DFT results

1. Y6SbP2Se3 (space group P-1), Br substituting for P, 1 in 6: vdW-DF-C09 (remark: doubtful: it includes the strain energy of another functional's geometry) substitution energy E<sub>sub</sub> 0.96 eV
2. 2H epsilon-GaSe, carbon at the selenium position (C<sub>Se</sub>) (site 1 of 2), site fraction 1/16: r2SCAN+D3(BJ) (remark: doubtful) substitution energy E<sub>sub</sub> 4.17 eV
3. hexagonal BaPtZn (space group P6<sub>3</sub>/mmc), cadmium at the zinc position (Cd<sub>Zn</sub>), site fraction 1/12: r2SCAN+SOC (remark: doubtful: it includes the strain energy of another functional's geometry) substitution energy E<sub>sub</sub> 0.29 eV
4. monoclinic Ga<sub>7</sub>P<sub>2</sub>Sb<sub>5</sub> (space group Cm), silicon at the gallium position (Si<sub>Ga</sub>) (site 1 of 7), site fraction 1/21: PET-OMat-S (machine-learned potential) substitution energy E<sub>sub</sub> 0.70 eV
5. CdZn3S3Te (space group P3m1), Cu substituting for Cd (next to 1 S and 3 Te), 1 in 6: r2SCAN+SOC (remark: doubtful: it includes the strain energy of another functional's geometry) substitution energy E<sub>sub</sub> -0.15 eV
6. rhombohedral O<sub>6</sub>SnSr<sub>4</sub> (space group R-3c), germanium at the tin position (Ge<sub>Sn</sub>), site fraction 1/4: HSE06 substitution energy E<sub>sub</sub> -0.18 eV
7. orthorhombic InS (space group Pnnm), nickel at the sulfur position (Ni<sub>S</sub>), site fraction 1/16: PET-OMat-S (machine-learned potential) substitution energy E<sub>sub</sub> 2.28 eV
8. tetragonal TaV<sub>2</sub>W<sub>3</sub> (space group P4/mmm), molybdenum at the tungsten position (Mo<sub>W</sub>) (next to 8 V and 6 W), site fraction 1/12: HSE06 (remark: doubtful: it includes the strain energy of another functional's geometry) substitution energy E<sub>sub</sub> -0.05 eV
9. Sr6RhPt (space group P-31c), Al substituting for Pt, 1 in 4: r2SCAN substitution energy E<sub>sub</sub> 2.47 eV
10. Cd3ZnSe2Te2 (space group Pm), Cu substituting for Cd (site 2 of 3), 1 in 12: LDA (remark: doubtful: it includes the strain energy of another functional's geometry) substitution energy E<sub>sub</sub> 1.32 eV
11. trigonal IrYZn (space group P31m), copper at the zinc position (Cu<sub>Zn</sub>), site fraction 1/9: r2SCAN+SOC (remark: doubtful: it includes the strain energy of another functional's geometry) substitution energy E<sub>sub</sub> 0.63 eV
12. cubic Fe<sub>13</sub>Ge<sub>3</sub> (space group Pm-3m), cobalt at the germanium position (Co<sub>Ge</sub>), site fraction 1/6: PBEsol substitution energy E<sub>sub</sub> 0.62 eV
13. MoSe<sub>4</sub>Ta, antimony at the selenium position (Sb<sub>Se</sub>) (next to 3 Ta) in a sheet, site fraction 1/24: r2SCAN+SOC (remark: doubtful: it includes the strain energy of another functional's geometry) substitution energy E<sub>sub</sub> 2.42 eV
14. AlCTi<sub>2</sub> MAX phase, sulfur at the carbon position (S<sub>C</sub>), site fraction 1/8: HSE06 substitution energy E<sub>sub</sub> 0.32 eV
15. L12 CrPt3 (space group Pm-3m), Ta substituting for Cr, 1 in 8: LDA (remark: doubtful: it includes the strain energy of another functional's geometry) substitution energy E<sub>sub</sub> -2.23 eV
16. orthorhombic La<sub>4</sub>Te<sub>7</sub> (space group Cmm2), iodine at the tellurium position (I<sub>Te</sub>) (5-fold site), site fraction 1/21: PET-MAD-S 1.6 (machine-learned potential) substitution energy E<sub>sub</sub> -0.14 eV